DFT results

formula & system & method & remark & result \\
\hline
bare ruthenium (0001) substrate & band of the C-H stretch of CH3 bonded to N (the 3rd highest in wavenumber of 4 such; 3 modes per cell) at the reacting site after the step Ti(NMe2)4 → Ti(NMe2)3* + NMe2*, 1.0 nm² per periodic cell & GGA-PBEsol & the product may have lower forms & mean bond distance of the stretching bonds 1.123 Å \\
solid Y(C11H21Si2)3 (C11H21Si2 has SMILES C[Si](C)(C)c1cc[c-]([Si](C)(C)C)c1) & P21/c phase, molecular solid, 4 formula units in each primitive cell & r2SCAN-D4//rev-vdW-DF2 & the same calculation in rev-vdW-DF2 missed its lab check on differences between like compounds & static sublimation energy without vibrational contributions 153.1 kJ mol⁻¹; sublimation enthalpy at 298 K from the static energy with a −2RT correction 148.1 kJ mol⁻¹; dispersion component (D4) of the static energy of sublimation 121.1 kJ mol⁻¹ \\